| Formula | Symmetry | System | Functional | Remark | Result | experiment |
|---|---|---|---|---|---|---|
| FeNbO4 | #30 | keeping the ScNbO4 lattice | Hartree-Fock | - | lowest zone-center optical phonon frequency (negative if imaginary) 126.5 cm^-1 | - |
| ScZrN | #187 | +0.75% biaxial strain parallel to (11-20) | r2SCAN | - | lowest zone-center optical phonon frequency (negative if imaginary) 43.76 cm^-1 | - |
| La2AuZn | #6 | - | MACE-MPA-0 (machine-learned potential) | doubtful | lowest zone-center optical phonon frequency (negative if imaginary) 59.36 cm^-1 | - |
| SrTiN2 | P4/nmm | - | r2SCAN | - | lowest zone-center optical phonon frequency (negative if imaginary) 113.2 cm^-1; orientation-averaged phonon thermal conductivity at room temperature 11.22 W/m·K; κ_lat ⊥ c at room temperature 11.72 W/m·K; κ_L along the c axis at room temperature 10.24 W/m·K; Tr(κ_L)/3 at room temperature with zero isotopic mass variance 11.31 W/m·K | - |
| MgY3S | Pm-3m | - | HSE06 | - | lowest zone-center optical phonon frequency (negative if imaginary) 101.6 cm^-1 | - |
| ordered Mg0.75Cd0.25S0.25Se0.25Te0.5 | #8 | - | PBEsol | - | lowest zone-center optical phonon frequency (negative if imaginary) 52.30 cm^-1; direction-averaged optical dielectric constant 5.724; mean long-wavelength refractive index 2.393 | - |
| awaruite (Ni3Fe) | - | -1.2% biaxial strain parallel to (001) | EAM (force field) | - | lowest zone-center optical phonon frequency (negative if imaginary) 205.7 cm^-1 | - |
| PbRuTeO6 | #149 | -1% biaxial strain parallel to (0001) | SevenNet-0 (machine-learned potential) | - | lowest zone-center optical phonon frequency (negative if imaginary) 69.72 cm^-1 | - |
| ZrSn2S3Se3 | P3m1 | +0.75% uniaxial strain along [11-20] | PET-MAD-S 1.6+D3(BJ) (machine-learned potential) | - | lowest zone-center optical phonon frequency (negative if imaginary) 21.98 cm^-1 | - |
| ordered Cd0.2Hg0.4Zn0.4Se | #119 | +2% biaxial strain parallel to (001) | r2SCAN | - | lowest zone-center optical phonon frequency (negative if imaginary) 21.90 cm^-1 | - |
| Cs2ScInTe4 | #5 | - | PET-OMat-S (machine-learned potential) | - | lowest zone-center optical phonon frequency (negative if imaginary) 17.40 cm^-1 | - |
| AlP | #136 | - | r2SCAN+D3(BJ)-ATM | - | lowest zone-center optical phonon frequency (negative if imaginary) 45.85 cm^-1; direction-averaged optical dielectric constant 7.102; mean long-wavelength refractive index 2.665; double refraction (n_e − n_o) -0.043 | AlP (F-43m): electronic permittivity 7.54; AlP (zincblende, F-43m): refractive index 3 (298 K) |
| Y3Co2Ga | #123 | (001) in-plane biaxial strain of -2.25%, no out-of-plane cell relaxation | PBEsol | - | lowest zone-center optical phonon frequency (negative if imaginary) 71.68 cm^-1 | - |
| MgPbZnSnTe4 | #10 | - | r2SCAN | - | lowest zone-center optical phonon frequency (negative if imaginary) -33.12 cm^-1 | - |
| La2GaSbTe6 | #8 | keeping the La2InSbTe6 lattice | r2SCAN+D3(BJ) | - | lowest zone-center optical phonon frequency (negative if imaginary) 20.32 cm^-1 | - |
| TeS2 | #166 | -3% biaxial strain parallel to (0001) | rVV10 | - | lowest zone-center optical phonon frequency (negative if imaginary) 87.35 cm^-1 | - |